DFT results

1. CuAl2 (I4/mcm), randomly placed Zr atoms on Al sites, 6.2 per 100 lattice sites, or 9% of the Al sites: PBEsol (remark: many defects may have changed form on relaxing; not fully relaxed) density of states at the Fermi level 0.35 states/(eV atom)
2. a-SiOCN (11 at.% H, Si40O40N18C10H14 supercell), reaction Si-C + HBr → Si-Br + H-C of one molecule with one Si-C bond, bond length 1.98 Å, site chosen for a low transition state and low product, attacked atom Si (2 O, 1 N, 1 C), leaving atom C (2 H, 2 Si, at 97°, 109° and 140° to the bond): r2SCAN+rVV10 (remark: this method missed its lab check on reaction energies; the glass is a bond-switching model) reaction energy ΔE referenced to the isolated molecule and the bare glass, negative if favorable -2.68 eV
3. 3C-gallium phosphide, phosphorus vacancy defect adjacent to hydrogen at an interstitial site, charge -1, spin 1/2, about Cs symmetry, nucleus: Ga with 4 P at 2.35 to 2.37 Å, 3.97 Å from the atom with the most spin: r2SCAN on HSE06 geometries (remark: the isotropic part lacks core polarization; in a test radical the isotropic part was over 25% off the all-electron value) A_iso(⁶⁹Ga) 139 MHz, Ga-69 dipolar hyperfine constant A_dip (A∥ = A_iso + 2A_dip) 7.22 MHz
4. BN (F-43m), Ti migration by the vacancy mechanism, path: the lowest for long-range travel, on B's site, paired with a vacancy of B, charge -2: PBEsol (remark: not checked against measurements) lowest principal value of the migration dipole tensor, P_saddle − ⟨P_ground⟩ with the ground state averaged over its orientations (positive when it dilates the lattice) -19.0 eV, intermediate principal value of the saddle-point elastic dipole tensor relative to the orientation-averaged ground state (positive = expansive) 3.4 eV, largest principal value of the saddle-point elastic dipole tensor relative to the orientationally averaged ground-state dipole tensor (positive for lattice expansion) 22.8 eV